Calculated properties

| compound | symmetry | method | result |
|---|---|---|---|
| LiO6V3 | P-1 | r²SCAN | crystallographic density D_x 4.57 g/cm3; cohesive energy per atom 5.82 eV atom⁻¹; density of states at the Fermi energy 0.241 per eV per atom |
| AsKMn4S3 | Amm2 | r²SCANh | calculated smallest direct band-gap energy E_g,dir 2.30 eV; crystallographic density D_x 3.01 g/cm3 |
| V11Rh5 | P-4m2 | r²SCAN | crystallographic density D_x 8.32 g/cm3; energy relative to competing phases 23 meV/atom; cohesive energy per atom 5.27 eV atom⁻¹; density of states at the Fermi energy 1.01 per eV per atom |
| BC4Y | I41/amd | r²SCAN | magnetic moment per atom 0.00 μB per atom |
| BRh6Ti2 | P4/mmm | r²SCAN | magnetic moment per atom 0.00 μB per atom |
| AsPtU | P63/mmc | the Hubbard-I limit (on PBEsol, with multiplets scaled as the lanthanides' are) | valence of the f ion in the Hubbard-I limit 4; energy to transfer an electron from the valence band to the f shell (Hubbard-I) 0.0 eV |
| Al4Hf9Ni | P63/mmc | the learned potential PET-OMATPES, at its own relaxed structure and not DFT's | MLIP-relaxed volume 19.40 Å3/atom; MLIP formation energy (MLIP-relaxed structures) -0.321 eV atom⁻¹; ML-potential decomposition energy (negative if stable, all structures relaxed with the same potential) 54 meV/atom |
| CrO4W | I41md | r²SCAN+U | maximum local moment m_max 2.47 μ_B; magnetisation μ_0M 0.73 T; FM stabilisation energy against the most favourable competing order 15 meV per magnetic atom |